HSE06 gives Sr2Cu2In2Se5S (space group Cm, monoclinic) (remark: doubtful: it includes the strain energy of another functional's geometry) a mixing energy relative to SrCuInS3 and SrCuInSe3 in the Cmcm structure of 4.476 meV atom⁻¹.

PBEsol predicts that Sr2Cu2In2Se3S3 (space group Cm) has a mixing energy relative to SrCuInS3 and SrCuInSe3 in the Cmcm structure of 4.962 meV atom⁻¹.